Task: estimate the r²SCAN result for the (100) facet of Ba₂HIO (C2/m) (t_film = 18.2 Å).
Answer: computed band gap 3.48 eV

Task: estimate the BEEF-vdW result for PdAl (Pnma).
Answer: density of states within about 0.4 eV of the Fermi level 0.410 states/eV per atom

Q: What does r²SCAN give for Cd₃Mg₂Se₄Te₂Zn (Cm)?
A: The mean distance from Zn to its 4 nearest neighbours is 2.600 Å and the mean distance from Cd to its 4 nearest neighbours is 2.728 Å.

Task: estimate the TM result for CoYb₃ (Pnma).
Answer: density of states within about 0.4 eV of the Fermi level 0.704 states/eV per atom

Task: estimate the optB88-vdW result for the (100) facet of PdZn₃ (I4/mmm) (t_film = 9.4 Å) (remark: doubtful: it includes the strain energy of another functional's geometry).
Answer: surface energy 1.16 J/m²

Q: What does AK13 give for a Tc-for-Ru substitution in FeSi-type ruthenium monosilicide (P2₁3) (1 in every 16 substituted)?
A: The computed gap between filled and empty levels is 0.000 eV.

Task: estimate the r²SCAN result for Al₂LaO₆Y (Imm2).
Answer: mean electron effective mass 0.77 electron masses

Task: estimate the DFT-LDA result for the (010) facet of IrPSb (P2₁/c) (t_film = 9.3 Å).
Answer: work function 5.07 eV

Q: What does r²SCAN give for a film with its surfaces parallel to the (101) planes of HfSiTi (roughly 10 angstroms thick, using the ordered phase's crystallographic axes, outermost titanium atoms replaced by vanadium) (remark: doubtful)?
A: The net magnetic moment is 0.25 μB per atom.

Task: estimate the GGA-PBEsol result for a (100) film of Ti2Pd2In (about 11 Å thick (on the ordered crystal's own axes), with Ag for the outermost Pd) (remark: doubtful: the cells may be in different spin or electronic states, so their differences needn't come from the stated change).
Answer: net magnetic moment 0.22 μB per atom

Q: What does HSE give for neutral antisite Ti on the Nb sublattice in Nb₂O₆SrTi₂ (P4/mmm) (44 atoms per supercell, pure elements as reference) (remark: doubtful: it includes the strain energy of another functional's geometry)?
A: The formation energy is -0.72 eV.

Task: estimate the GGA-PBEsol result for neutral interstitial H in MgNbPt₂ (P4/mmm) (32 atoms per supercell, pure elements as reference).
Answer: formation energy 0.12 eV

Task: estimate the PET-OMAD-S (machine-learned potential) result for a neutral vacant Cu site (site 1 of 2) in AlCu₃Te₄ (I-42m) (32 atoms per supercell, pure elements as reference).
Answer: formation energy 0.77 eV

Q: What does GGA-PBEsol give for an In-for-Ge substitution (site 2 of 3) in Ge₄Ir (P3₁21) (1 in every 24 substituted)?
A: The density of states within about 0.4 eV of the Fermi level is 0.272 states/eV per atom.

Q: What does DFT-LDA give for the (001) facet of CoMg₄ (C2/c) (t_film = 7.8 Å)?
A: The work function is 2.89 eV.

Q: What does r²SCAN give for AlCuFe (P4/nmm)?
A: The density of states within about 0.2 eV of the Fermi level is 0.419 states/eV per atom, the spin polarisation near the Fermi level is -28.70 % and the largest spin moment on one atom is 2.532 μB.